Crystal	Space group	System	Functional	Result
ordered In0.25Ga0.75N	Pm, #6	-	PET-OMAD-S (machine-learned potential)	volume per atom 12.4 Å3/atom
ordered W0.5Mo0.5O3	Pmma, #51	Pmma ordering, 67% unlike pairs	vdW-DF2	enthalpy of formation -2.39 eV/atom